## Sc2CrN3 (C2/m)
PBE0 results
remark: doubtful: the cell isn't fully relaxed
net spin moment: 0.00 μB per atom

## rhombohedral ScVO3 (R3c, No. 161)
OFR2 results
net spin moment: 0.40 μB per atom

## orthorhombic Ca3MnCuO5 (Imm2, No. 44)
BLYP results
net spin moment: 0.39 μB per atom

## tetragonal TiCo2Sn (I4/mmm, No. 139)
LDA results
net spin moment: 0.37 μB per atom
experiment: TiCo2Sn (Fm-3m): saturation moment per atom = 0.5 μB (low temperature compared to Tc, SQUID magnetometry)

## Ag2TiInO4 (C2/m)
HISS results
remark: not the ground state
net spin moment: 0.00 μB per atom

## B2 MnRh, +1.6% (110) biaxial strain
r2SCAN results
net spin moment: 2.09 μB per atom

## MgYCo4 (F-43m)
BEEF-vdW results
net spin moment: 0.78 μB per atom

## tetragonal Sr2K2NiO2Se2 (I4/mmm, No. 139)
r2SCAN results
net spin moment: 0.22 μB per atom

## TiAg3 (P63/mmc)
optB88-vdW results
net spin moment: 0.27 μB per atom

## L12 CrPd3
HSE06 results
remark: not the ground state
net spin moment: 0.87 μB per atom

## cubic CeAu2Cd (Fm-3m, No. 225)
PBEsol+SOC results
net spin moment: 0.01 μB per atom

## rhombohedral MnZrF6 (manganese hexafluorozirconate) (R-3, No. 148), at the lattice parameters of MnVF6
r2SCAN+rVV10 results
net spin moment: 0.62 μB per atom

## NiO (R-3m), -1.5% uniaxial strain along [11-20]
HSE06 results
net spin moment: 0.00 μB per atom

## MnGaP2O8 (C2)
r2SCAN+rVV10 results
net spin moment: 0.33 μB per atom

## RuNiMgGa (F-43m), on the lattice of RuNiZnGa
HISS results
net spin moment: 0.02 μB per atom

## rhombohedral LiCeS2 (R-3m, No. 166)
r2SCAN results
net spin moment: 0.25 μB per atom

## hexagonal Co3N (tricobalt nitride) (P-6m2, No. 187)
PBEsol+SOC results
net spin moment: 0.89 μB per atom

## rhombohedral TlNiF6 (R-3, No. 148)
HSE06 results
net spin moment: 0.12 μB per atom

## FeRh2In (R-3m)
HSE06 results
remark: not the ground state
net spin moment: 0.00 μB per atom

## tetragonal Co4Rh (I4/m, No. 87)
LDA results
net spin moment: 1.46 μB per atom

## orthorhombic CaCrOTe (Pmn2_1, No. 31)
r2SCAN results
net spin moment: 0.09 μB per atom

## trigonal MnCdZnO3 (P-3m1, No. 164), at the lattice parameters of MgCdZnO3
vdW-DF2 results
net spin moment: 0.82 μB per atom

## trigonal MgCdMn4Te6 (P3m1, No. 156), at the lattice parameters of MgCdZn4Te6
MS0 results
net spin moment: 1.67 μB per atom

## CoRh3Fe2Ga2 (Fmmm)
r2SCAN results
net spin moment: 1.17 μB per atom